VBiCl6 (R-3, rhombohedral) (+2% uniaxial strain along [0001]) was studied in TPSS, where its DOS near EF (about ±0.2 eV) equals 0.751 states/eV per atom, its spin polarization near the Fermi level equals 100 % and its maximum spin magnetic moment on a single atom equals 1.841 μB.

Within SevenNet-0 (machine-learned potential), InCoSb (F-43m) (remark: without LO-TO splitting) is found to have a highest optical phonon frequency at Γ of 134 cm^-1.

Within DFT-r2SCAN, BiAgCa2S4 (P2/m, monoclinic) is found to have a vt (polycrystal) of 2.534 km/s and a Debye temperature from elastic constants of 296.4 K.

Within MS1, Mg5Be2S4Se3 (R3m, rhombohedral) is found to have a reciprocal of the direction-averaged inverse hole effective mass of 0.724 m_0.